{"formula": "model Cu native oxide (Cu₂O(100), [μ-OH] = 5.6 nm⁻²) vs. a-SiO₂ ([OH] = 4.1 nm⁻²)", "case": "initial uptake of tricarbonyl(trimethylenemethane)ruthenium after the inhibitor (dimethylamino)trimethylsilane (100 Pa; a full layer wherever it stays), precursor pressure of 10 Pa", "xc": "transition-state theory on rev-vdW-DF2//r2SCAN+rVV10 (no better than guessing on published processes)", "remark": "this method missed its lab check on sticking probabilities; first steps on ideal surfaces, not a film's selectivity; one patch of a glass that a learned potential made; the limits are for a further step that takes 1 s or no time; the reference surface relaxed to a lower form; the slab has a lower form; this approach missed its lab check on selectivity; uptake on SiO2 is rough; uptake on oxidised Cu may be too low", "lower limit of log10(uptake rate on oxidized Cu / uptake rate on SiO₂) at 150 °C": -13.7, "lower limit of log10(uptake rate on oxidized Cu / uptake rate on SiO₂) at 250 °C": -10.9, "upper bound on log10(r_ox-Cu/r_SiO₂) at 150 °C": -8.5, "upper bound on log10(r_ox-Cu/r_SiO₂) at 250 °C": -5.4}